AgLaSn [P4/nmm] / GGA-PBEsol / phonon-limited resistivity at 300 K 57 μΩ cm
hexagonal TiNbGeC [P6_3mc, no. 186] / GGA-PBEsol / phonon-limited resistivity at 300 K 22 μΩ cm
orthorhombic TiNbRu3Al [Amm2, no. 38] / GGA-PBEsol / phonon-limited resistivity at 300 K 11 μΩ cm
tetragonal La2Sc2Sn2N [I4/mmm, no. 139], using the La2Sc2Ge2N cell parameters / GGA-PBEsol / phonon-limited resistivity at 300 K 75 μΩ cm
Hf4InGeN2 [P-6m2], on the lattice of Hf4InSnN2 / r²SCAN / phonon-limited resistivity at 300 K 36 μΩ cm
ZrAuIn [P63/mmc] / GGA-PBEsol / phonon-limited resistivity at 300 K 36 μΩ cm
orthorhombic ordered Ta0.5Nb0.5Pd2 [Pmmm, no. 47] / r²SCAN / phonon-limited resistivity at 300 K 15 μΩ cm
orthorhombic Ta3Mo5 [Fmmm, no. 69] / r²SCAN / phonon-limited resistivity at 300 K 6 μΩ cm
tetragonal PtAlSi [P4/nmm, no. 129], using the PtGaSi cell parameters / GGA-PBEsol / phonon-limited resistivity at 300 K 16 μΩ cm
hexagonal Be5Sc [P6/mmm, no. 191] / GGA-PBEsol / phonon-limited resistivity at 300 K 11 μΩ cm
orthorhombic TaWN2 [Cmc2_1, no. 36] / GGA-PBEsol / phonon-limited resistivity at 300 K 25 μΩ cm
AgNi3Al4 [Cmmm] / GGA-PBEsol / phonon-limited resistivity at 300 K 9 μΩ cm